Computed values

baddeleyite-type HfO2, Sc-on-Hf substitution complexed with a N-on-O substitution, charge -1, spin 1/2, on the O site with 4 Hf at a mean 2.20 Å, about C1 symmetry, nucleus: Sc with 6 O at 2.02 to 2.24 Å and 1 N at 2.53 Å, part of the defect, 2.53 Å from the atom with the most spin by PBEsol on HSE06 geometries (remark: this charge is never the stable one) => Voronoi atomic spin population ρ 0.027 electrons
reaction SiCl4* → SiCl3* + Cl* on Si-terminated CoSi2(111) precovered with 1.3 iPr-amd per nm², 1.49 nm² cell, iPr-amd: N,N'-diisopropylacetamidinate by RPBE//rev-vdW-DF2 (remark: the saddle is mainly another motion than the bond's breaking) => saddle-point energy with respect to the gaseous reactant 2.46 eV
CH2CNH* → CHCNH* + H* on Pt(111) by RPBE//rev-vdW-DF2 => E_a from the adsorbed reactant 0.64 eV, saddle-point energy with respect to the gaseous reactant -0.27 eV
amorphous oxide of In and Ga in the atomic ratio 2:1, In atom (bonded to 5 O; 3.38 Å from the defect) at interstitial H (charge +1; as a hydroxyl; nearest metals Ga at 2.5 Å, In at 2.7 Å, In at 2.8 Å, Ga at 3.1 Å and In at 3.1 Å) by LAK on r²SCAN geometries (remark: such values missed their lab check, which had only other elements; a learned potential made the glass; includes a lasting rearrangement of the glass) => C_Q(¹¹⁵In) 78 MHz
clean MgO(100), band of the rock of CH3 bonded to Mg and Si (mixed with the rock of CH3 bonded to Si; the higher in wavenumber of 2 such; one mode per cell) at the reacting site after the step SiMe3(NMe2) → SiMe3* + NMe2*, computational cell 1.4 nm² in area by r²SCAN+rVV10 (remark: not checked against measurements; the product may have lower forms) => out-of-plane IR intensity per cell 0.8 km/mol
alpha-Al2O3, Be-on-Al substitution, charge -1, C3 symmetry, atom: the defect's Be, with 3 O as neighbours by r2SCAN meta-GGA => maximum eigenvalue of the atom's 3×3 on-site Hessian block (all other atoms frozen) 16.4 eV/Å², on-site force constant along the intermediate principal axis (all other atoms fixed) 16.3 eV/Å², minimum principal value of the onsite force-constant tensor Φ_ii (all other atoms clamped) 4.71 eV/Å²
low-cristobalite SiO2(101) (single-silanol coverage: 4.9 nm⁻²), band of the Si-O stretch of O bonded to Hf and Si (mixed with the Hf-O stretch of O bonded to Hf and Si; one mode per cell) at the reacting site before the step O-HfI3* + H2S → O-HfI2(SH)* + HI (earlier: HfI4 binds at O-H and loses I as HI), computational cell 1.6 nm² in area by rev-vdW-DF2 => d_avg of the bonds involved in the stretching mode 1.633 Å
AlN, Si-on-Al substitution complexed with a C-on-N substitution, charge +1, spin 1/2, about Cs symmetry, nucleus: N with 4 Al at 1.87 to 1.93 Å, 3.07 Å from the atom with the most spin by r²SCAN on HSE06 geometries => e²Qq/h (¹⁴N) 0.53 MHz, Voronoi atomic spin population ρ 0.069 electrons
Y migration along the hcp Ru (10-12)[1-210] symmetric tilt GB by RPBE (remark: the same calculation in r2SCAN missed its lab check) => Q ∥ [1-210] (incl. any defect formation) 3.27 eV, Q ∥ [10-1-1] (incl. any defect formation) 4.50 eV, minimum activation energy over directions, referenced to bulk diffusion -0.75 eV, minimum Q_gb plus segregation energy, relative to lattice diffusion -2.18 eV
clean InP(110), reaction Ga(CH3)3(g) → Ga(CH3)2* + CH3* (dissociative adsorption; Ga(CH3)2 goes to the P atom and CH3 to the In atom) at two top atoms that face each other across a trough (bare In and bare P), 1.47 nm² cell by transition-state theory on r²SCAN+rVV10 (remark: this method missed its lab check on barriers) => base-10 logarithm of the forward reaction rate constant (s⁻¹) from the adsorbed complex at 400 °C 11.9, base-10 logarithm of the forward reaction rate constant (s⁻¹) from the adsorbed complex at 550 °C 12.0, base-10 logarithm of the forward reaction rate constant (s⁻¹) from the adsorbed complex at 700 °C 12.1
Rh(cod)Cp adsorbed on Rh(211) precovered with 11.2 H per nm², 1.78 nm² cell, cod: 1,5-cyclooctadiene by optB88-vdW//rev-vdW-DF2 (remark: the same calculation in rev-vdW-DF2 missed its lab check on clean surfaces) => formation energy (against Rh(cod)Cp(g)) -2.43 eV, ΔE_ads relative to the clean surface (positive = weaker adsorption) 0.64 eV
Si(100)-(2×1), with one Br on each dimer atom, one impact of a neutral 5 eV Cl atom, incident along the normal, on a line that passes 0.93 Å from Br 2.1 Å above the top and 0.70 Å from Si at the top, slab at 0 K, depths below the host's highest atom, negative above it by r²SCAN molecular dynamics (remark: one trajectory, not a mean) => substrate kinetic energy E_k at 279 fs 1.52 eV, substrate kinetic energy E_k at 447 fs 1.49 eV
V_As near the interface of coherently strained In0.5Ga0.5P on GaAs(001), 4.9 Å from interface 1 on the GaAs side, site with 4 Ga neighbors by HSE06 hybrid DFT (remark: one site in one model) => total spin magnetisation in charge state +3 0.00 μB, minimum gallium–gallium separation across the vacancy in the +3 charge state 4.86 Å
a-HfO2-coated a-In2O3, In atom (bonded to 5 O at 2.08 to 2.19 Å; 2.3 Å from the defect's centre; 1.3 Å into the amorphous In2O3 from the interface) at an O vacancy (charge +2; 2.6 Å into the amorphous In2O3 from the interface) in a stack by PBEsol ΔSCF on HSE06 geometries (remark: atoms' shifts narrowly missed their lab check; one small model of the interface; includes a wider rearrangement of the stack) => In 3d binding energy shift relative to the average inside the defect-free amorphous In2O3 0.38 eV, initial-state term of the In 3d XPS chemical shift, measured from the mean peak position within the amorphous In2O3 layer of the model without the defect 0.38 eV, final-state contribution to the In 3d core-level shift relative to the mean line inside defect-free amorphous In2O3 0.00 eV
hydroxylated anatase TiO2 (001) facet with 4.7 singly coordinated OH groups per nm², O atom (in C3H8O2Ti; bonded to H and Ti; accepting an H bond from O, donating an H bond to O) of the adsorbed product of the step (O)2Ti(OiPr)2* + H2O → (O)2Ti(OH)(OiPr)* + iPrOH (earlier: Ti(OiPr)4 binds at O-H and loses OiPr as iPrOH, then the grafted group loses OiPr as iPrOH to another O-H), adsorbate coverage of 0.78 per nm² by PBEsol ΔSCF on r²SCAN+rVV10 geometries (remark: its lab check passed, but had no case like this; the real surface's full reconstruction is left out; the product may have lower forms) => O 1s core-level binding energy (CLBE, from the surface's pre-adsorption vacuum level, aligned to one measured peak) 536.54 eV, XPS chemical shift of O 1s from the substrate component 0.86 eV
intermediate in the aqueous oxidation of the Si-Si bond of SiHF2-SiH3 (a cluster model of silicon) by H2O2 with HCl, 3 further explicit waters, etchant at 1 mol/L, its parts already together, multistep oxidation; at this point: adduct by B3LYP-D4/C-PCM => Si–Si distance to the leaving group 2.362 Å, length of the new Si-O bond 1.865 Å, angle θ between the newly formed bond and the bond to the leaving group (LG) 87 degrees
gas-phase abstraction Cu(P(CH3)3)(acac) + OH → Cu(CH3C(O)CHC(CH2)O)(P(CH3)3) + H2O, acac: acetylacetonate by ωB97M-V//ωB97X-D3(BJ) (remark: this method missed its lab check on activation energies) => doublet TS enthalpy relative to isolated reactants (T = 298 K) -8.3 kJ/mol
Cu in place of one N atom in the top plane of the TiN(100) surface, Cu relaxes off the site by BEEF-vdW on rescaled rev-vdW-DF2 geometries (remark: the same calculation in rev-vdW-DF2 missed its lab check on pure metals; reference state: run without spin, though it may be magnetic) => segregation energy relative to the equivalent site 4.3 Å below the surface (negative if this site is favored) -2.92 eV
the reaction CH3CH2OH* → CH2CH2OH* + H* on Mo(110) precovered with 8.9 Cl per nm², 1.12 nm² cell by harmonic transition-state theory on rev-vdW-DF2 (remark: this method missed its lab check on clean surfaces' barriers; the layer rearranges into a higher form than its reference, and a lower one may exist) => 200 °C forward rate constant, log10(k/s⁻¹) -6.1, 300 °C forward rate constant, log10(k/s⁻¹) -3.2, 400 °C forward rate constant, log10(k/s⁻¹) -1.1, log10 of the reverse rate coefficient in s⁻¹ per surface site at 300 °C, for unit coverages of the reacting species 8.0, log10 γ (reaction probability per gas-phase collision with the surface, no blocking by the layer, 300 °C) -16.6
OH-covered m-ZrO2(001) with 7.5 nm⁻² bridge-bonded OH, after one-for-one Br-for-OH exchange of 5.6 OH nm⁻², periodic surface cell, 1.07 nm² in area by rev-vdW-DF2//r²SCAN+rVV10 => shift of the vacuum level from the unmodified surface, relative to the potential deep in the slab 1.40 eV
amorphous oxide of Ga and Zn in the atomic ratio 1:5, Zn atom (bonded to 4 O at 1.95 to 1.98 Å), quenched sample no. 4, free of defects by r²SCAN with semicore states (remark: such values missed their lab check; a learned potential made the glass) => ⁶⁷Zn quadrupolar coupling constant C_Q 14.4 MHz
amorphous Ga-Zn oxide (Ga:Zn = 2:1), Ga atom (bonded to 5 O; to 4 O without the defect; 3.75 Å from the defect) at an O vacancy (charge +2; the missing O was bonded to 2 Ga and 1 Zn; nearest metals Ga at 1.9 Å, Ga at 2.0 Å, Zn at 2.0 Å, Zn at 3.2 Å and Ga at 3.3 Å) by r2SCAN meta-GGA (remark: not checked against measurements; a learned potential made the glass; includes a lasting rearrangement of the glass; without the cell's charged background, about 0.2 eV higher per unit of positive charge; with the core hole its sign may differ) => initial-state ΔBE(Ga 1s) vs. the Ga mean in the defect-free film 0.08 eV, initial-state Ga 1s core-level shift (CLS) from the same atom's binding energy in the pristine structure -0.18 eV
AlAs, H interstitial defect, net charge -1 e by HSE06 (partly with r²SCAN force constants) + T-matrix (remark: not checked against measurements; the defect's scattering is probably a little low; a charged defect's resonance can depend on the cell's size) => lowest phonon scattering resonance frequency (sharp or broad) from phase-shift analysis 2.0 THz
BN (F-43m), C on B's site next to a vacancy of B, charge +1, spin 3/2, about Cs symmetry, nucleus: B with 4 N at 1.53 to 1.58 Å, 1.53 Å from the atom with the most spin by r²SCAN on HSE06 geometries (remark: in a test radical the isotropic part was over 25% off the all-electron value) => isotropic ¹¹B hyperfine coupling constant -7.73 MHz, A_dip(¹¹B) (A∥ = A_iso + 2A_dip) 1.04 MHz
cubic In2O3, Mn-on-In substitution, In site with O coordination number 6 and average bond distance 2.18 Å, supercell moment 3 μB for charge +1, 4 μB for charge 0, metastable atomic arrangement for charge 0 by r2SCAN meta-GGA (remark: one charge would lose its carrier to a band; from an extrapolated curve; such barriers missed their lab check, and real ones can be far lower) => activation barrier for capture of an electron at charge +1, Marcus model 0.34 eV
[Ti(C2H4NO2)(OH)(H2O)3]²⁺ in aqueous solution, distorted octahedral, singlet, ligand bound by 1 O on N and 1 carbonyl O, protonated at amide N; ligand, in any protonation state: acetohydroxamate by ωB97M-V/SMD//B3LYP-D4 with no outer waters => partial charge on Ti from IAO population analysis 1.52 e, intrinsic atomic orbital charge on the acetohydroxamate ligand -0.10 e, average intrinsic atomic orbital (IAO) charge per coordinated water molecule 0.25 e, partial charge on the hydroxide ligand from intrinsic atomic orbital analysis -0.17 e, partial charge on the most positive H atom from intrinsic atomic orbital analysis 0.459 e
AlRh (No. 221), bound I–vacancy pair, with the vacancy on the Al site,, I with 8 Rh and 6 Al neighbors by r2SCAN meta-GGA (remark: rough, from a coarse k-mesh) => relaxation volume 15.3 Å3
Nb3Al (Pm-3n), free-standing 0.72 nm thick (100) film, 5 atomic layers, both faces Al/Nb-terminated, 300 K, current along the more conductive in-plane <100> axis by RPBE on rescaled r²SCAN geometries (remark: not checked against measurements; functionals differ widely on its moments) => ballistic conductance per unit width 5.95 G₀/nm, ballistic conductance per unit area 0.639 ×10¹⁵ S/m², ballistic conductance per unit area relative to bulk 0.666, conductivity ratio σ/σ_bulk assuming equal, constant relaxation times 0.766
bare hexagonal La2O3(0001), ordered monolayer of the phosphonic acid C6H7O3P (R-PO(OH)2 → RPO3H* + H*, R = phenyl, H* on a surface anion), 4.99 molecules per nm², 2 per cell by rev-vdW-DF2 (remark: this kind of calculation missed its lab check; protons moved, so the layer isn't quite the equation's product; includes a rearrangement of the surface) => molecular layer thickness, taken as the vertical distance from the uncoated surface's top atom to the layer's top atom, H not counted 6.9 Å
protolytic elimination of HCl from NbCl5 + HBr to form NbBrCl4 in the gas phase by ωB97X-D3(BJ) => molar activation entropy from infinitely separated reactants along the singlet reaction path at 1 bar and 298 K -142.5 J/(mol K), ZPVE term in the enthalpy barrier for the singlet channel with respect to infinitely separated reactants -2.7 kJ/mol
beta-Si3N4, vacant N site complexed with a C-on-N substitution, at N sites with 3 Si neighbors (average 1.73 Å) and 3 Si neighbors (average 1.74 Å), spin moment 1 μB in the +1 charge state and 0 μB in the 0 charge state, with the +1 charge state in a metastable structure by r2SCAN meta-GGA (remark: one charge is never the lowest (negative U); this method missed its lab check) => (+/0) defect level above the top of the valence band 0.50 eV, (+/0) defect level below the bottom of the conduction band 4.49 eV
vapor-phase conversion of RhCl(CO)2 and SiF4 into RhF(CO)2 and SiClF3 by exchange of ligands by ωB97M-V//ωB97X-D3(BJ) (remark: not checked against measurements) => ΔH_TS (298 K, singlet, step 1 of 2, vs. separated reactants) -12.1 kJ/mol